Simulation summary

With vdW-DF-cx, we obtain for KLaSn2O6 in P4/mmm (-2.4% uniaxial strain along [100]) (remark: doubtful) a reciprocal of the direction-averaged inverse hole effective mass of 2.708 m₀. With GLLB-SC, we obtain for C5N4 in No. 161 (at 2 GPa) (remark: doubtful) a reciprocal of the direction-averaged inverse hole effective mass of 2.791 m₀.